Calculated properties

Q: What does r²SCAN give for an O vacancy in the near-interface region of the SiO<sub>2</sub>/4H-SiC stack with polar interfaces, model 3 (0.8 Å into the amorphous SiO2 from interface 1, the Si face, (0001), of 4H-SiC against SiO2) (remark: one site in one model; a metastable level in HSE06; the same calculation in HSE06 missed its lab check)?
A: The +2/+1 trap level above the valence band edge of 4H-SiC is 0.16 eV.